First-principles data

[DFT (r2SCAN)] CsLiI2 (No. 129), neutral native I interstitial (I(i)), supercell of 64 atoms: largest shift of a host atom = 0.516 Å
[hybrid DFT (HSE06)] Rb2ScInCl6 (No. 148), neutral native Cl interstitial (Cl(i)), supercell of 30 atoms: largest shift of a host atom = 1.220 Å
[DFT (r2SCAN)] La14InAl (No. 123), neutral native Al interstitial (Al(i)), supercell of 32 atoms: largest shift of a host atom = 1.258 Å
[DFT (r2SCAN)] Y8As3Te4Se (R-3m), neutral Se interstitial, 32-atom cell: largest shift of a host atom = 0.490 Å